Calculated properties

At the MACE-MPA-0 (machine-learned potential) level, MnPdPtNi (Pmmm, orthorhombic) shows a min. optical phonon freq. at Γ (imag. as negative) of 116.1 cm⁻¹. According to PBE, BaPbTi2O6 (P4/mmm) has a volume of 13 Å³/atom. According to GFN1-xTB (tight binding), NbWS4 (P-6m2) (+2% biaxial strain in the (0001) plane) has a volume of 17 Å³/atom. At the r²SCAN+rVV10 level, PbSnSe3 (R3m, rhombohedral) shows a volume of 27 Å³/atom. At the PET-OMAD-S (machine-learned potential) level, Ba2PbSnO6 (P4/mmm) (+0.5% uniaxial strain along [110]) shows a volume of 15 Å³/atom. At the rVV10 level, ordered W0.875Mo0.125 (P-4m2, tetragonal) shows an E_f of 0.1 eV/atom. According to r2SCAN, ordered Cd0.6Zn0.4Se (R3m, rhombohedral) has an a of 4.193 angstrom, a cell parameter along the c axis of 51.95 angstrom, a density of 5.435 g/cc, a mean nearest-neighbour distance of 2.545 angstrom, a min. Se–1NN distance of 2.446 angstrom and a first-shell Se bond distance (max.) of 2.649 angstrom. At the HSE06@PBE level, an ultrathin sheet of PtSe2 (uniaxial strain of +2% in the sheet plane, transverse to the shortest primitive vector) shows a computed E_gap of 1.8 eV.